First-principles data

- clean Si(001)-2×1, strained by +3.0% in its plane, reaction SiHCl3(g) → SiHCl2* + Cl* (dissociative adsorption; the two halves go to the two atoms of one dimer) at whichever two nearby dimer atoms give the lowest path (bare Si and bare Si), 2.51 nm² cell: r²SCAN+rVV10 (remark: not checked against measurements) precursor-state adsorption energy before reaction (negative = bound) -0.39 eV, E$_{rxn}$ (product vs. separated reactants) -2.49 eV
- amorphous SiO2 with 4.1 Si-CH3 per nm², etch step (*O)3Si(CH3) + HF(g) → (*O)3SiF + CH4(g) (HF replacing CH3), at a site where one Si atom starts bonded to O at 1.62, O at 1.64, O at 1.67, C at 1.85 Å, 1.45 nm² cell: ωB97M-V//r²SCAN+rVV10 with a CCSD(T) cluster correction (remark: not checked against measurements; one patch of a glass that a learned potential made; one site of one small amorphous model) adsorption energy of the unreacted molecule (negative = exothermic) -0.39 eV